Within r2SCAN, Tl2Ni3Fe3Te6 (P-6) is found to have a volumetric mass density of 7.54 g/cm3, a signed distance to the hull of all other phases (positive above) of 43 meV per atom, a cohesive energy (E_coh) of 3.44 eV atom⁻¹ and a total density of states (TDOS) at E_F of 0.32 per eV per atom. NaLiMgSn2Se4 (R3m) was studied in r2SCAN+rVV10, where its atomic volume equals 24.7 A^3/atom.